DFT results

Task: estimate the DFT-LDA result for planar-constrained hexagonal h-Ga0.75Sc0.25N with 8.33% of the cations replaced by Gd (stress-free, one quasi-random Ga32Sc12Gd4N48 cell) (remark: not checked against measurements).
Answer: energy relative to the wurtzite phase 210.6 meV per formula unit

Q: What does r2SCAN-D4//ωB97X-D3(BJ) give for gaseous GaF2I (name: difluoroiodogallium) (remark: not checked against measurements)?
A: The adiabatic ionization energy is 10.33 eV and the adiabatic electron affinity is 2.04 eV.

Q: What does rev-vdW-DF2 give for SiN on Rh(111) (remark: this method missed its lab check)?
A: The formation energy (against NH3(g), SiH4(g) and H2(g)) is -0.61 eV.

Task: estimate the ωB97M-V without VV10//ωB97X-D3(BJ) result for gaseous BaH2 (name: barium dihydride) (remark: not checked against measurements).
Answer: mean static electronic polarizability 9.18 Å³

Task: estimate the r2SCAN+rVV10 result for substitutional C at one S site next to a vacant S site in the same S plane of freestanding single-layer 2H-WS2.
Answer: most stable charge with Fermi level in mid gap 0.00 e

Q: What does scalar-relativistic CCSD(T) give for an isolated neutral Cl–Au atom pair (lowest electronic state found, relative to the separate atoms) (remark: not checked against measurements)?
A: The interaction energy (1.1 Å apart) is 86.80 eV, the interaction energy (1.2 Å apart) is 54.59 eV, the interaction energy (1.3 Å apart) is 34.00 eV, the interaction energy (1.4 Å apart) is 20.56 eV, the interaction energy (1.5 Å apart) is 11.72 eV and the interaction energy (1.6 Å apart) is 5.944 eV.

Q: What does PBEsol on r2SCAN+rVV10 geometries give for a free-standing (001) film of 6 cation layers cut from polar orthorhombic (Pca21) HfO2 (polar axis c, 1×2 cell, with 2 × (OH⁻ added on the positive face and H⁺ added on the negative face), doped with 1 Ce for Hf per 52 Å² cell, dopants in the outermost cation layer at the polarization's negative face) (remark: not checked against measurements)?
A: The solution energy (taking up fluorite CeO2 and giving off monoclinic HfO2) is -0.464 eV per Ce.

Task: estimate the HSE result for Ni2ZrAl (space group Fm-3m) (r2SCAN structure) (remark: the lattice has imaginary phonons at 295 K in one or more functionals).
Answer: ballistic conductance per area (across the (001) plane) 0.675 ×10¹⁵ S/m², ballistic conductance per area (across the (110) plane) 0.749 ×10¹⁵ S/m² and ballistic conductance per area (across the (111) plane) 0.805 ×10¹⁵ S/m²